Computed values

Calculations on the band of the symmetric C-H stretch of CH2 bonded to two C (one mode per cell) at the reacting site after the step N-H* + Si(nPr)(OMe)3 → N-Si(nPr)(OMe)2* + MeOH on β-Si3N4(0001) with 6.0 NH2 and 6.0 NH per nm² (1.5 nm² cell) with rev-vdW-DF2 (remark: such values missed their lab check in r2SCAN+rVV10; the product may have lower forms) yield a harmonic vibrational wavenumber ν̃ of 2934 cm^-1. With r²SCAN+rVV10, we obtain for the band of the free O-H stretch of hydrogen-bonded OH2 bonded to Mg (one mode per cell) at the reacting site before the step Mg-O-H* + HfCl4 → Mg-O-HfCl3* + HCl (earlier: MgCp2 binds at O-H and loses Cp as CpH, then H2O replaces the grafted group's Cp with OH, releasing CpH) on low-cristobalite SiO₂(101) (single-silanol coverage: 4.9 nm⁻²) (1.6 nm² per periodic cell) (remark: such values missed their lab check in r2SCAN+rVV10; other bonds also changed, which the equation doesn't show) a harmonic vibrational wavenumber ν̃ of 3831 cm^-1 and a harmonic vibrational frequency upon H-to-D isotopic substitution of 2791 cm^-1. Calculations on C on Ge's site next to interstitial H in diamond-cubic Ge (Fd-3m) (at the measured lattice, charge 0, C3v symmetry, local vibrational mode: the 3rd highest of 4, 2-fold degenerate) with RPBE yield a harmonic vibrational frequency (64-site supercell, single k-point) of 545 cm^-1. With DFT-PBEsol, we obtain for the band of the bend of CH bonded to two C and Ru (the 6th highest in wavenumber of 7 such; 4 modes per cell) at the reacting site after the step RuCp2 → Ru(C5H5)* + C5H5* on p(2×2)-O on Ru(0001) at a quarter monolayer in hcp hollows (1.0 nm² per periodic cell) (remark: such values missed their lab check in r2SCAN+rVV10; the product may have lower forms) an intensity-weighted band centre (harmonic) of 867 cm^-1. Calculations on a defect pair of a substitutional phosphorus impurity at the tellurium site and a substitutional phosphorus impurity at the tellurium site in CdTe (charge +2, C1 symmetry, local vibrational mode: the highest of 7 found about its light atoms, shared by the defect's P and P) with DFT (r2SCAN) yield an ω_harm of 425 cm^-1 and a harmonic vibrational frequency (64-site supercell, single k-point) of 427 cm^-1. With DFT-PBEsol, we obtain for the band of the Hf-O stretch of O bonded to Hf and Zr (one mode per cell) at the reacting site after the step O-HfCl3* + H2O → O-HfCl2(OH)* + HCl (earlier: HfCl4 binds at O-H and loses Cl as HCl) on (1̄11) facet of monoclinic ZrO₂ hydroxylated to 4.5 bridging OH sites per nm² (1.3 nm² per periodic cell) (remark: such values missed their lab check in r2SCAN+rVV10; the product may have lower forms) a harmonic vibrational wavenumber ν̃ of 697 cm^-1. With RPBE at r²SCAN's lattice, we obtain for N on O's site next to Sc on Hf's site in HfZrO4 (Pc) (polar orthorhombic phase, Hf and Zr in alternate (001) planes, charge +2, at a 3-fold site of O, C1 symmetry, local vibrational mode: the only one) (remark: its lab check passed, but had no case like this) an ω_harm of 909 cm^-1. With r²SCAN+rVV10, we obtain for the band of the antisymmetric Hf-O stretch of O bonded to three Hf and Ru (mixed with the Hf-O stretch of O bonded to two Hf and Ru; the lower in wavenumber of 2 such; 2 modes per cell) at the reacting site after the step O-H* + RuCp2 → O-Ru(C5H5)* + CpH on OH-covered monoclinic HfO₂(1̄11) (2.3 terminal OH nm⁻², 2.3 bridging OH nm⁻²) (1.3 nm² per periodic cell) (remark: such values missed their lab check in r2SCAN+rVV10; the product may have lower forms) an intensity-weighted band centre (harmonic) of 526 cm^-1 and a harmonic vibrational frequency upon H-to-D isotopic substitution of 514 cm^-1. Calculations on the band of the symmetric N-C stretch of CH3 bonded to N (mixed with the bend of OH bonded to two Al; rock of CH3 bonded to N; one mode per cell) at the reacting site before the step O-H* + O-SiMe2(NMe2)* → (O)2SiMe2* + HNMe2 (earlier: SiMe2(NMe2)2 binds at O-H and loses NMe2 as HNMe2) on α-Al₂O₃(0001) (hydroxylated, bridging OH: 15.3 nm⁻²) (1.4 nm² per periodic cell) with DFT-PBEsol (remark: such values missed their lab check in r2SCAN+rVV10) yield a harmonic vibrational wavenumber ν̃ of 973 cm^-1. Calculations on the band of the rock of CH3 bonded to Si (the 3rd highest in wavenumber of 3 such; one mode per cell) at the reacting site after the step Si-H* + SiMe3(NMe2) → Si-SiMe3* + HNMe2 on Si(110) with a full monolayer of H in on-top sites (1.3 nm² per periodic cell) with DFT-PBEsol (remark: the product may have lower forms) yield a harmonic vibrational wavenumber ν̃ of 650 cm^-1. Calculations on a defect pair of a substitutional phosphorus impurity at the sulfur site and a substitutional nitrogen impurity at the sulfur site in 2H-MoS₂ (#194) (2H polytype, at the measured lattice, charge 0, C3v symmetry, local vibrational mode: the 2nd highest of 2) with RPBE (remark: the structure may be metastable in r2SCAN) yield an ω_harm of 505 cm^-1. With DFT (r2SCAN), we obtain for a hydrogen interstitial in zincblende ZnS (#216) (charge +1, C3v symmetry, further mode above the host's phonon bands: the highest of 2, largest on an S with 4 Zn as neighbours) an ω_harm of 370 cm^-1.